First-principles data

a free-standing (11-20) film of 16 cation layers cut from wurtzite (P63mc) AlN, bare | r2SCAN+rVV10 (remark: not checked against measurements) | surface stress component parallel to the 4.97 Å lattice vector (positive = tensile): -0.77 N/m | in-plane surface stress normal to the 4.97 Å lattice vector (positive = tensile): -0.76 N/m | magnitude of the surface stress fxy (x along the 4.97 Å cell edge): 0.00 N/m